(101)-oriented alpha-cristobalite SiO$_2$ with 4.9 Q3 Si-OH surface sites per nm², band of the C-C stretch of CH3 bonded to C (mixed with the C-C stretch of CH2 bonded to C and Si; one mode per cell) at the reacting site after the step O-H* + Si(nPr)Cl3 → O-Si(nPr)Cl2* + HCl, computational cell 1.6 nm² in area by rev-vdW-DF2 (remark: the product may have lower forms) → average length of the bonds undergoing the stretching vibration 1.528 angstrom